NaIF$_{6}$ (No. 148) was studied in DFT-r2SCAN, where its energy of formation equals -1.97 eV/atom.
Within DFT-r2SCAN, Rh$_{2}$RuZrB (No. 123) is found to have an energy of formation of -0.69 eV/atom.
Within DFT-r2SCAN, B2 Mn1 Ru5 Y2 (P4/mbm) is found to have an energy of formation of -0.40 eV/atom.
Within DFT-r2SCAN, RbMnO4 (Pnma) is found to have an energy of formation of -1.57 eV/atom.
CuNiNb$_{2}$ (No. 123) was studied in DFT-r2SCAN, where its energy of formation equals -0.02 eV/atom.
Rh3Ir3Pt (R-3) was studied in DFT-r2SCAN, where its energy of formation equals -0.01 eV/atom.
ordered Hf$_{2.5}$Ti$_{2.5}$Si$_{3}$ (No. 38) was studied in DFT-r2SCAN, where its energy of formation equals -0.85 eV/atom.
Au$_{2}$Y$_{6}$Se$_{3}$S (No. 12) was studied in DFT-r2SCAN, where its energy of formation equals -1.69 eV/atom.
Within DFT-r2SCAN, Sc4CoPd (C2/c) is found to have an energy of formation of -0.38 eV/atom.
AlCuY$_{2}$ (No. 123) was studied in DFT-r2SCAN, where its energy of formation equals -0.33 eV/atom.
Na2BaTiSe4 (I-42m) was studied in r2SCAN+rVV10, where its energy of formation equals -1.57 eV/atom.
Within r2SCAN+U, PtCoBiO$_{6}$ (No. 163) is found to have an energy of formation of -0.95 eV/atom.
Zr$_{4}$MnS$_{8}$ (No. 216) was studied in DFT-r2SCAN, where its energy of formation equals -1.71 eV/atom.
Within DFT-r2SCAN, Sn$_{2}$MnDy (No. 55) is found to have an energy of formation of -0.50 eV/atom.
YbIn$_{2}$O$_{7}$B$_{2}$ (No. 5) was studied in DFT-r2SCAN, where its energy of formation equals -2.33 eV/atom.
Pu$_{2}$LaTl$_{3}$Se$_{6}$ (No. 12) was studied in r2SCAN+rVV10, where its energy of formation equals -1.48 eV/atom.